Simulation summary

Compound & System & Method & Remark & Result \\
\hline
180° ferroelectric domain wall on (100) in tetragonal Pb0.667Sr0.333TiO3 & one random arrangement of 180 sites & r2SCAN+rVV10 & - & mean Pb bond length inside a domain 2.813 Å; mean Sr bond length inside a domain 2.774 Å; mean Ti bond length inside a domain 1.981 Å; d_mean(Pb) at the domain wall 2.792 Å; d_mean(Sr) at the domain wall 2.768 Å; d_mean(Ti) at the domain wall 1.977 Å \\
180° ferroelectric domain wall on (100) in tetragonal PbTi0.667Hf0.333O3 & one random arrangement of 180 sites & r2SCAN+rVV10 & - & mean Pb bond length inside a domain 2.758 Å; mean Ti bond length inside a domain 1.991 Å; mean Hf bond length inside a domain 2.083 Å; d_mean(Pb) at the domain wall 2.808 Å; d_mean(Ti) at the domain wall 1.992 Å; d_mean(Hf) at the domain wall 2.080 Å \\
rutile TiO2 with 1 Pb for Ti and 1 O vacancy in 8 formula units & lowest arrangement found, stress-free, space group Cm & r2SCAN+rVV10 & not checked against measurements; the rutile cell is partly reconstructed & ⟨Pb–X⟩ bond length 2.316 Å; shortest nearest-neighbour bond length at Pb sites 2.199 Å; effective coordination number of Pb 4.3; greatest distance of any Pb atom from its ideal site 1.01 Å; ⟨Ti–X⟩ bond length 1.925 Å; shortest nearest-neighbour bond length at Ti sites 1.737 Å \\